Computed values

Crystal	Symmetry	Case	Method	Remark	Result
V12CuGe3	Pmmm	-	DFT (PBEsol)	-	shear modulus 67 GPa; Young's modulus 181 GPa
CuBe2GaTe4	I-42m	(111) surface	DFT (r2SCAN)	may be polar	surface energy 0.5 J/m2
Al2Ag2Se3S	C2	-	DFT (r2SCAN)	-	bulk modulus 57 GPa
BeCo(100) slab	Pm-3m	-	RPBE	-	adsorption energy of H by RPBE -0.38 eV; adsorption energy of OH by RPBE -0.88 eV; adsorption energy of H less that of OH by RPBE 0.50 eV